Relaxed structures from a DFT study of the reaction O-H* + Fe(iPr-amd)2 → O-Fe(iPr-amd)* + HiPr-amd (first ligand exchange; iPr-amd = N,N'-diisopropylacetamidinato) on hydroxylated monoclinic HfO2(-111), with 2.3 terminal OH and 2.3 bridging OH per nm²

They can include metastable forms and reference structures, such as a clean host or a free molecule. Learned potentials proposed many of the starting structures, and made any amorphous part.

A slab (C8FeH28Hf36N2O78, net moment 2 μB), relaxed in r2SCAN+rVV10 with the first 45 atoms held:
153
Lattice="11.8704 0 0 -4.9449 11.0328 0 0 0 30" pbc="T T F"
H 5.751 0.775 6.004
H 0.148 4.439 6
H 6.411 8.122 6.001
O 6.536 0.742 6.556
O 0.933 4.409 6.553
O 7.196 8.091 6.554
H 7.313 2.317 6.789
H 1.708 5.995 6.787
H -3.897 9.674 6.787
O 7.827 3.063 7.194
O 2.221 6.74 7.193
O -3.384 10.418 7.194
O 10.59 0.437 7.717
O 4.985 4.115 7.717
O -0.62 7.793 7.717
O 4.18 0.523 7.891
O -1.425 4.201 7.891
O 4.84 7.878 7.891
O 1.743 1.992 8.309
Hf 9.5 2.307 8.263
O 8.008 5.67 8.308
Hf 3.895 5.984 8.263
O 2.403 9.348 8.307
Hf -1.71 9.662 8.263
Hf 6.26 0.164 8.485
O 8.253 0.694 8.528
Hf 3.756 2.563 8.468
Hf 0.655 3.841 8.484
O 2.648 4.372 8.528
Hf -1.849 6.241 8.467
Hf 6.92 7.519 8.484
O -2.957 8.05 8.527
Hf 4.416 9.918 8.467
Hf 0.508 0.409 8.787
Hf 6.774 4.087 8.787
Hf 1.168 7.764 8.787
O 5.817 2.115 9.188
O 0.213 5.793 9.187
O 6.478 9.47 9.187
O -0.555 2.245 9.378
O 5.71 5.923 9.378
O 0.105 9.6 9.378
O 8.502 3.201 9.729
O 2.897 6.879 9.728
O -2.708 10.556 9.728
O 3.698 2.766 10.434
O -1.904 6.44 10.43
O 4.361 10.122 10.436
O 6.615 0.146 10.79
O 1.01 3.825 10.787
O 7.27 7.513 10.79
O 0.202 0.294 10.938
O 6.469 3.979 10.947
O 0.867 7.654 10.937
Hf 5.495 1.979 11.293
Hf -0.109 5.651 11.289
Hf 6.148 9.329 11.292
Hf -0.273 2.274 11.541
Hf 0.391 9.629 11.545
O 4.225 0.411 11.611
O -1.38 4.091 11.617
Hf 5.996 5.959 11.588
O 4.883 7.767 11.61
O 9.624 1.679 11.685
O 4.019 5.354 11.688
O -1.591 9.036 11.674
Hf -2.695 10.849 11.741
Hf 8.505 3.51 11.761
Hf 2.916 7.172 11.758
Hf 8.362 0.119 11.987
Hf 2.756 3.792 11.984
Hf -2.854 7.464 11.974
O 1.771 1.786 12.345
O 8.036 5.488 12.353
O 2.429 9.146 12.357
O 7.233 1.955 12.506
O 1.635 5.632 12.508
O -3.983 9.311 12.525
O 4.541 2.99 12.844
O -1.048 6.685 12.824
O 5.211 10.33 12.86
O -0.277 2.526 13.569
O 5.966 6.224 13.611
O 0.374 9.882 13.578
O 8.802 3.521 13.921
O -2.394 10.876 13.91
O 3.199 7.211 13.956
O 2.399 3.638 14.08
O -3.153 7.364 14.071
O 3.084 11.025 14.075
Hf 1.477 1.68 14.492
Hf 2.134 9.03 14.504
Hf 7.688 5.409 14.56
O -0.006 5.064 14.709
O 5.606 1.373 14.753
Hf 7.593 1.934 14.796
Hf 4.492 3.192 14.805
Hf 2.002 5.605 14.78
Hf -1.108 6.882 14.779
Hf -3.598 9.3 14.759
Hf 5.151 10.573 14.816
O 6.282 8.776 14.911
O 0.251 0.106 14.973
Hf -1.271 3.481 15.003
O 6.503 3.753 15.025
O 0.892 7.449 15.013
Hf -0.591 10.819 15.04
Hf 4.975 7.109 15.209
O 4.038 5.172 15.348
O 9.667 1.576 15.415
O -1.552 8.922 15.423
O 3.26 1.646 15.577
O -2.31 5.346 15.572
O 3.899 9.064 15.564
O 6.832 6.435 16.041
O 0.418 2.713 16.102
O 1.078 10.065 16.118
H 0.971 3.423 16.491
H 1.601 10.831 16.481
O 7.333 1.316 16.741
O 1.726 5.199 16.764
O -3.734 8.947 16.848
H 0.876 5.469 17.121
H 8.164 1.274 17.221
Fe 6.55 7.904 17.213
H -2.873 8.714 17.207
H 10.839 0.591 17.306
H 5.141 5.037 17.589
N 4.811 7.068 17.557
H 2.621 9.354 18.191
H -4.625 10.968 18.228
C 11.174 0.323 18.31
C 4.974 5.806 18.345
C 4.408 8.216 18.254
N 5.4 9.05 18.309
H 2.38 7.619 18.405
H 2.871 5.355 18.554
H 7.117 6.099 18.641
C 3.006 8.461 18.692
H 11.196 1.252 18.883
H 4.283 10.694 18.947
C 5.323 10.342 18.985
C 3.761 5.422 19.177
C 6.217 5.892 19.231
H 3.943 4.442 19.625
H 6.378 4.938 19.74
H 2.932 8.621 19.77
H 3.598 6.128 19.996
H 6.105 6.668 19.995
C 5.719 10.142 20.447
H 6.751 9.787 20.504
H 5.077 9.407 20.936
H 10.593 0.052 20.993

A slab (C8FeH28Hf36N2O78, net moment 4 μB), relaxed in r2SCAN+rVV10 with the first 45 atoms held:
153
Lattice="11.8704 0 0 -4.9449 11.0328 0 0 0 30" pbc="T T F"
H 5.751 0.775 6.004
H 0.148 4.439 6
H 6.411 8.122 6.001
O 6.536 0.742 6.556
O 0.933 4.409 6.553
O 7.196 8.091 6.554
H 7.313 2.317 6.789
H 1.708 5.995 6.787
H -3.897 9.674 6.787
O 7.827 3.063 7.194
O 2.221 6.74 7.193
O -3.384 10.418 7.194
O 10.59 0.437 7.717
O 4.985 4.115 7.717
O -0.62 7.793 7.717
O 4.18 0.523 7.891
O -1.425 4.201 7.891
O 4.84 7.878 7.891
O 1.743 1.992 8.309
Hf 9.5 2.307 8.263
O 8.008 5.67 8.308
Hf 3.895 5.984 8.263
O 2.403 9.348 8.307
Hf -1.71 9.662 8.263
Hf 6.26 0.164 8.485
O 8.253 0.694 8.528
Hf 3.756 2.563 8.468
Hf 0.655 3.841 8.484
O 2.648 4.372 8.528
Hf -1.849 6.241 8.467
Hf 6.92 7.519 8.484
O -2.957 8.05 8.527
Hf 4.416 9.918 8.467
Hf 0.508 0.409 8.787
Hf 6.774 4.087 8.787
Hf 1.168 7.764 8.787
O 5.817 2.116 9.188
O 0.213 5.793 9.187
O 6.478 9.47 9.187
O -0.556 2.245 9.378
O 5.71 5.923 9.378
O 0.104 9.6 9.378
O 8.502 3.201 9.728
O 2.897 6.879 9.728
O -2.708 10.556 9.728
O 3.698 2.764 10.429
O -1.904 6.451 10.433
O 4.367 10.128 10.439
O 6.62 0.142 10.791
O 1.007 3.829 10.781
O 7.275 7.519 10.796
O 0.2 0.29 10.94
O 6.471 3.984 10.948
O 0.865 7.655 10.937
Hf 5.498 1.977 11.288
Hf -0.114 5.655 11.29
Hf 6.152 9.329 11.294
Hf -0.272 2.276 11.539
Hf 0.39 9.628 11.543
O 4.225 0.41 11.603
O -1.384 4.092 11.602
Hf 5.996 5.967 11.597
O 4.88 7.767 11.593
O 9.63 1.672 11.698
O 4.024 5.357 11.697
O -1.595 9.038 11.681
Hf -2.697 10.852 11.742
Hf 8.506 3.511 11.758
Hf 2.917 7.172 11.756
Hf 8.365 0.112 11.99
Hf 2.754 3.794 11.97
Hf -2.855 7.466 11.989
O 1.769 1.789 12.335
O 8.036 5.493 12.351
O 2.433 9.142 12.356
O 7.238 1.954 12.496
O 1.634 5.634 12.501
O -3.988 9.311 12.546
O 4.541 2.989 12.825
O -1.055 6.684 12.838
O 5.211 10.289 12.887
O -0.271 2.556 13.558
O 5.986 6.283 13.62
O 0.381 9.88 13.573
O 8.802 3.531 13.912
O -2.38 10.893 13.908
O 3.199 7.206 13.958
O 2.408 3.641 14.055
O -3.162 7.371 14.1
O 3.079 11.027 14.073
Hf 1.474 1.704 14.49
Hf 7.693 5.4 14.547
Hf 2.136 9.03 14.5
O 5.606 1.373 14.714
O -0.002 5.067 14.699
Hf 7.596 1.942 14.773
Hf 4.494 3.19 14.78
Hf 1.984 5.599 14.772
Hf -1.101 6.878 14.798
Hf -3.561 9.324 14.77
Hf 5.156 10.597 14.834
O 0.249 0.12 14.914
Hf -1.266 3.486 15.009
O 6.496 3.754 14.974
O 0.903 7.446 15.027
Hf -0.579 10.834 15.029
O 6.326 8.784 15.135
Hf 4.936 7.1 15.243
O 4.044 5.168 15.336
O 9.658 1.582 15.379
O -1.529 8.925 15.399
O 3.904 9.077 15.544
O 3.267 1.659 15.575
O -2.313 5.341 15.568
O 0.402 2.707 16.089
O 6.798 6.336 16.078
O 1.081 10.076 16.113
H 0.923 3.467 16.472
H 1.597 10.839 16.482
O 7.286 1.389 16.729
O 1.684 4.969 16.696
O -3.621 9.197 16.894
Fe 6.745 7.897 17.146
H 2.499 4.893 17.198
H -2.738 9.05 17.246
H 8.063 1.44 17.291
H 11.373 0.167 17.428
H 9.586 0.175 17.46
N 4.536 7.082 17.468
H 4.492 5.03 17.605
C 10.49 0.247 18.07
H 2.25 8.14 18.162
C 4.381 8.257 18.197
C 4.574 5.857 18.316
H 2.886 9.78 18.261
H 6.736 5.618 18.352
N 5.486 8.892 18.434
H 10.507 1.244 18.514
C 3.027 8.754 18.608
H 2.453 5.952 18.886
C 5.904 5.695 19.056
C 5.543 10.18 19.12
C 3.43 5.766 19.331
H -4.191 10.114 19.356
H 5.894 4.779 19.653
H 6.075 6.531 19.741
H 2.911 8.754 19.695
H 3.419 4.769 19.776
H 4.66 10.293 19.759
C 6.794 10.224 19.984
H 3.577 6.48 20.146
H 11.804 0.145 20.51
H 6.787 9.42 20.723

A slab (C8FeH28Hf36N2O78, net moment 4 μB), relaxed in r2SCAN+rVV10 with the first 45 atoms held:
153
Lattice="11.8704 0 0 -4.9449 11.0328 0 0 0 30" pbc="T T F"
H 5.751 0.775 6.004
H 0.148 4.439 6
H 6.411 8.122 6.001
O 6.536 0.742 6.556
O 0.933 4.409 6.553
O 7.196 8.091 6.554
H 7.313 2.317 6.789
H 1.708 5.995 6.787
H -3.897 9.674 6.787
O 7.827 3.063 7.194
O 2.221 6.74 7.193
O -3.384 10.418 7.194
O 10.59 0.437 7.717
O 4.985 4.115 7.717
O -0.62 7.793 7.717
O 4.18 0.523 7.891
O -1.425 4.201 7.891
O 4.84 7.878 7.891
O 1.743 1.992 8.309
Hf 9.5 2.307 8.263
O 8.008 5.67 8.308
Hf 3.895 5.984 8.263
O 2.403 9.348 8.307
Hf -1.71 9.662 8.263
Hf 6.26 0.164 8.485
O 8.253 0.694 8.528
Hf 3.756 2.563 8.468
Hf 0.655 3.841 8.484
O 2.648 4.372 8.528
Hf -1.849 6.241 8.467
Hf 6.92 7.519 8.484
O -2.957 8.05 8.527
Hf 4.416 9.918 8.467
Hf 0.508 0.409 8.787
Hf 6.774 4.087 8.787
Hf 1.168 7.764 8.787
O 5.817 2.116 9.188
O 0.213 5.793 9.187
O 6.478 9.47 9.187
O -0.556 2.245 9.378
O 5.71 5.923 9.378
O 0.104 9.6 9.378
O 8.502 3.201 9.728
O 2.897 6.879 9.728
O -2.708 10.556 9.728
O 3.703 2.775 10.436
O -1.907 6.445 10.433
O 4.361 10.127 10.436
O 6.619 0.156 10.788
O 1.009 3.822 10.788
O 7.273 7.507 10.784
O 0.205 0.299 10.94
O 6.471 3.975 10.941
O 0.865 7.655 10.94
Hf 5.489 1.977 11.294
Hf -0.113 5.655 11.295
Hf 6.151 9.333 11.297
Hf -0.268 2.274 11.547
Hf 5.996 5.957 11.545
Hf 0.395 9.635 11.543
O 4.222 0.414 11.593
O -1.381 4.09 11.611
O 4.882 7.769 11.61
O 9.621 1.682 11.687
Hf 8.513 3.5 11.746
O 4.024 5.355 11.691
O -1.581 9.037 11.685
Hf 2.905 7.177 11.76
Hf -2.696 10.851 11.757
Hf 8.362 0.11 11.994
Hf 2.756 3.792 11.99
Hf -2.851 7.477 11.983
O 8.034 5.476 12.349
O 1.774 1.792 12.357
O 2.427 9.154 12.357
O 7.232 1.954 12.522
O 1.631 5.625 12.5
O -3.976 9.307 12.506
O -1.062 6.677 12.843
O 4.547 2.976 12.862
O 5.209 10.354 12.857
O -0.272 2.535 13.576
O 5.992 6.236 13.573
O 0.387 9.942 13.563
O 8.813 3.539 13.91
O 3.199 7.195 13.923
O -2.402 10.88 13.929
O 2.428 3.659 14.086
O -3.184 7.339 14.08
O 3.09 11.03 14.101
Hf 1.481 1.676 14.516
Hf 7.739 5.377 14.506
Hf 2.103 9.053 14.538
O -0.007 5.065 14.735
Hf 7.609 1.96 14.76
Hf 4.495 3.215 14.823
Hf 1.989 5.604 14.799
Hf -1.112 6.886 14.806
O 6.258 8.752 14.764
Hf -3.616 9.288 14.807
Hf 5.156 10.562 14.824
O 5.63 1.414 14.862
O 0.243 0.098 15.011
Hf -1.246 3.475 15.031
O 6.508 3.796 14.959
Hf 5.001 7.148 15.035
O 0.895 7.432 14.971
Hf -0.575 10.805 15.072
O 9.662 1.583 15.395
O 4.064 5.244 15.414
O -1.556 8.91 15.401
O 3.262 1.668 15.58
O -2.341 5.342 15.575
O 3.92 9.012 15.567
O 0.417 2.715 16.105
O 6.685 6.394 16.102
O 1.045 9.993 16.051
H 0.934 3.464 16.504
H 7.199 7.143 16.502
O 1.698 5.026 16.732
O -3.891 8.702 16.745
O 7.452 1.637 16.833
H 8.33 1.706 17.226
H 2.489 4.986 17.276
H -3.083 8.646 17.262
H 10.023 0.15 17.536
Fe 1.705 10.97 17.525
H 4.309 8.877 18.059
H 6.369 10.159 18.202
C 5.414 10.641 18.43
H 3.818 1.226 18.668
H 5.712 2.925 18.94
C 4.362 9.619 18.864
N 3.026 10.191 18.893
H 10.529 0.368 19.2
N 6.201 0.333 19.449
C 3.901 0.994 19.734
H 5.679 8.251 19.873
C 2.445 10.909 19.85
H -1.34 10.986 19.879
C 5.74 2.679 20.005
C 4.805 8.859 20.115
C 5.336 1.216 20.201
H 3.206 1.636 20.278
H 6.757 2.86 20.358
H 5.065 3.355 20.537
H 4.014 8.191 20.462
H 5.086 9.521 20.934
H 9.012 0.516 21.101
C 7.981 0.176 21.201
H 5.383 0.975 21.272
H 7.414 0.94 21.726
H 3.05 10.307 21.815

A slab (C8FeH28Hf36N2O78, net moment 4 μB), relaxed in r2SCAN+rVV10 with the first 45 atoms held:
153
Lattice="11.8704 0 0 -4.9449 11.0328 0 0 0 30" pbc="T T F"
H 5.751 0.775 6.004
H 0.148 4.439 6
H 6.411 8.122 6.001
O 6.536 0.742 6.556
O 0.933 4.409 6.553
O 7.196 8.091 6.554
H 7.313 2.317 6.789
H 1.708 5.995 6.787
H -3.897 9.674 6.787
O 7.827 3.063 7.194
O 2.221 6.74 7.193
O -3.384 10.418 7.194
O 10.59 0.437 7.717
O 4.985 4.115 7.717
O -0.62 7.793 7.717
O 4.18 0.523 7.891
O -1.425 4.201 7.891
O 4.84 7.878 7.891
O 1.743 1.992 8.309
Hf 9.5 2.307 8.263
O 8.008 5.67 8.308
Hf 3.895 5.984 8.263
O 2.403 9.348 8.307
Hf -1.71 9.662 8.263
Hf 6.26 0.164 8.485
O 8.253 0.694 8.528
Hf 3.756 2.563 8.468
Hf 0.655 3.841 8.484
O 2.648 4.372 8.528
Hf -1.849 6.241 8.467
Hf 6.92 7.519 8.484
O -2.957 8.05 8.527
Hf 4.416 9.918 8.467
Hf 0.508 0.409 8.787
Hf 6.774 4.087 8.787
Hf 1.168 7.764 8.787
O 5.817 2.115 9.188
O 0.213 5.793 9.187
O 6.478 9.47 9.187
O -0.555 2.245 9.378
O 5.71 5.923 9.378
O 0.105 9.6 9.378
O 8.502 3.201 9.729
O 2.897 6.879 9.728
O -2.708 10.556 9.728
O 3.703 2.773 10.436
O -1.906 6.444 10.433
O 4.36 10.125 10.435
O 6.617 0.158 10.788
O 1.009 3.823 10.79
O 7.273 7.504 10.784
O 0.204 0.299 10.939
O 6.47 3.974 10.941
O 0.865 7.655 10.94
Hf 5.489 1.977 11.294
Hf -0.112 5.655 11.296
Hf 6.152 9.332 11.295
Hf -0.27 2.274 11.547
Hf 5.996 5.956 11.547
Hf 0.395 9.635 11.548
O 4.222 0.414 11.597
O -1.381 4.09 11.613
O 4.884 7.769 11.612
O 9.619 1.682 11.681
Hf 8.513 3.5 11.747
O 4.023 5.356 11.689
O -1.581 9.036 11.684
Hf 2.905 7.179 11.76
Hf -2.695 10.85 11.757
Hf 8.36 0.11 11.99
Hf 2.756 3.794 11.988
Hf -2.849 7.475 11.982
O 1.77 1.792 12.356
O 8.034 5.473 12.351
O 2.429 9.156 12.355
O 7.231 1.954 12.527
O 1.632 5.628 12.502
O -3.974 9.306 12.502
O -1.059 6.678 12.844
O 5.21 10.36 12.848
O 4.548 2.977 12.861
O -0.284 2.524 13.579
O 5.988 6.227 13.574
O 0.386 9.937 13.567
O 8.816 3.531 13.913
O 3.199 7.199 13.927
O -2.406 10.875 13.931
O 2.423 3.66 14.081
O -3.183 7.336 14.077
O 3.094 11.031 14.098
Hf 1.476 1.673 14.51
Hf 7.737 5.375 14.508
Hf 2.104 9.055 14.543
O -0.009 5.06 14.735
O 6.254 8.747 14.733
Hf 7.61 1.959 14.762
Hf 4.494 3.217 14.82
Hf 1.988 5.602 14.801
Hf -1.112 6.884 14.807
Hf -3.619 9.283 14.799
Hf 5.157 10.559 14.811
O 5.633 1.414 14.873
O 0.239 0.094 15.016
Hf -1.247 3.47 15.037
O 6.511 3.792 14.961
Hf 5.001 7.149 15.038
O 0.896 7.428 14.984
Hf -0.579 10.801 15.087
O 9.652 1.574 15.423
O 4.059 5.242 15.415
O -1.558 8.906 15.405
O 3.259 1.674 15.56
O -2.341 5.339 15.576
O 3.929 9.019 15.582
O 1.067 9.996 16.04
O 0.42 2.71 16.105
O 6.683 6.393 16.099
H 0.94 3.462 16.499
H 7.198 7.147 16.496
O 1.692 5.007 16.73
O 7.953 8.681 16.725
O 7.435 1.652 16.854
H 8.317 1.648 17.242
H 2.478 4.975 17.282
H -3.124 8.659 17.265
Fe 6.358 0.13 17.493
H -2.207 11.017 17.628
H 2.127 7.758 17.821
H 3.7 2.274 17.99
C -2.305 10.883 18.711
H 3.783 9.288 18.81
H 3.226 6.92 18.94
C 2.427 7.664 18.867
H -2.198 9.819 18.936
H 1.631 0.166 18.984
N 5.043 0.22 19.055
C 3.577 2.148 19.069
N 1.955 10.083 19.13
H 2.587 2.523 19.341
C 3.715 0.671 19.421
H 1.566 7.282 19.421
C 2.903 9.017 19.404
H 4.336 2.74 19.581
C 0.765 10.289 19.69
H 3.573 0.567 20.505
H 4.254 8.289 20.923
H 0.537 8.51 20.873
C 3.374 8.932 20.857
C 0.218 9.549 20.88
H -0.869 9.58 20.907
H 3.648 9.922 21.227
H 2.614 8.517 21.519
H 0.592 10.003 21.801

A molecule (C8H18N2), relaxed in r2SCAN+rVV10:
28
C8H18N2
H 0.622 -2.408 0.099
C 1.231 -2.096 2.597
C 0.425 -1.121 1.754
C -1.056 -1.139 2.122
N 0.635 -1.433 0.347
C 0.346 -0.537 -0.652
C 0.476 -1.109 -2.045
N 0.041 0.667 -0.348
C -0.199 1.646 -1.389
C -1.697 1.936 -1.466
C 0.581 2.915 -1.058
H 1.107 -1.877 3.658
H 0.892 -3.123 2.432
H 2.293 -2.042 2.352
H 0.803 -0.106 1.893
H -1.608 -0.45 1.485
H -1.468 -2.145 1.999
H -1.2 -0.84 3.162
H -0.428 -0.926 -2.626
H 1.306 -0.64 -2.576
H 0.66 -2.182 -2.021
H 0.131 1.298 -2.38
H -2.054 2.286 -0.495
H -2.255 1.034 -1.724
H -1.911 2.702 -2.214
H 0.274 3.291 -0.08
H 1.651 2.71 -1.019
H 0.401 3.691 -1.805
